Simulation summary

CaH4SeO6 (space group C2/c), neutral O vacancy (next to 2 H), 24-atom cell / HSE12s / calculated widest band gap in the vicinity of the Fermi level 7.030 eV / calculated occupied-unoccupied gap 7.030 eV
NiC4N6 (space group P42/mnm), Sb substituting for Ni, 1 in 4 / PBEsol (remark: doubtful) / calculated widest band gap in the vicinity of the Fermi level 0.720 eV